SiH2Cl2* → SiH2Cl* + Cl* on the Si-terminated tetragonal WSi2(112) surface with 4.8 CH3/nm² preadsorbed, 1.24 nm² cell
functional: rev-vdW-DF2
remark: the barrier may be too high, as the path starts above the reactants' lowest state; the layer rearranges into a higher form than its reference, and a lower one may exist
Si-Cl bond length in the transition state (breaking bond): 2.19 angstrom
imaginary frequency of the transition state (magnitude, rigid slab): 107 1/cm
Bader charge on the adsorbate in the transition state (net): -0.38 e
E_ZPE(TS) − E_ZPE(IS): -0.03 eV